## rock-salt NpTe
LDA results
N(E) within ~0.4 eV of EF: 3.619 states/eV per atom
spin polarization near the Fermi level: 86.44 %
largest local spin magnetic moment μ_spin: 3.849 μB

## Mo6PtNi in P4/mmm, Nb-for-Mo substitution (next to 8 Mo and 4 Ni), on 1 of 24 sublattice sites
HSE06 results
N(E) within ~0.4 eV of EF: 0.693 states/eV per atom